Simulation summary

Q: What does r2SCAN+SOC give for BaPtZn₂Ge (I4mm)?
A: The density of states within about 0.2 eV of the Fermi level is 0.380 states/eV per atom.

Q: What does TM give for TaNb₂Mn (Immm) (lattice parameters set to HfNb₂Mn values)?
A: The density of states within about 0.2 eV of the Fermi level is 0.634 states/eV per atom and the mean Fermi velocity is 4.835 10⁵ m/s.

Task: estimate the LDA (VWN) result for Hf₂PdAl₃ (R3̄m).
Answer: density of states within about 0.2 eV of the Fermi level 0.914 states/eV per atom

Q: What does HSE06+D3(BJ) give for tungsten(IV) oxide (C2/c)?
A: The density of states within about 0.2 eV of the Fermi level is 0.200 states/eV per atom.

Q: What does mBEEF give for ScIr₃ (Pm3̄m) (lattice parameters set to TiIr₃ values)?
A: The density of states within about 0.2 eV of the Fermi level is 0.923 states/eV per atom and the mean Fermi velocity is 4.381 10⁵ m/s.

Task: estimate the BEEF-vdW result for Zr₃Ru₂NiGa₃ (P6̄2m).
Answer: density of states within about 0.2 eV of the Fermi level 0.667 states/eV per atom

Q: What does HSE give for TaWGeSi₃ (P4mm)?
A: The density of states within about 0.2 eV of the Fermi level is 0.182 states/eV per atom.

Q: What does GGA-PBEsol give for YPt₅ (F4̄3m)?
A: The density of states within about 0.2 eV of the Fermi level is 0.874 states/eV per atom.

Q: What does r²SCAN give for Ta₂Pb (I4/mmm)?
A: The density of states within about 0.2 eV of the Fermi level is 0.363 states/eV per atom and the mean Fermi velocity is 5.571 10⁵ m/s.

Task: estimate the GGA-PBEsol result for HfZrTa₂Ge₂ (I4mm).
Answer: density of states within about 0.2 eV of the Fermi level 0.459 states/eV per atom, shear modulus (Hill average) 68.82 GPa, Young's modulus (Hill average) 181.2 GPa, elastic constant C11 212.7 GPa, elastic constant C12 181.9 GPa and elastic constant C13 90.98 GPa

Q: What does PBEsol+SOC give for Ni₄Au (R3̄m)?
A: The density of states within about 0.2 eV of the Fermi level is 1.587 states/eV per atom, the largest spin moment on one atom is 0.656 μB and the largest orbital moment on one atom, in size is 0.060 μB.

Task: estimate the GGA-PBEsol result for ZrIn2Zn (I4/mmm).
Answer: density of states within about 0.2 eV of the Fermi level 0.690 states/eV per atom, mean Fermi velocity 4.704 10⁵ m/s, shear modulus (Hill average) 53.41 GPa, Young's modulus (Hill average) 134.3 GPa, elastic constant C11 144.5 GPa and elastic constant C12 85.26 GPa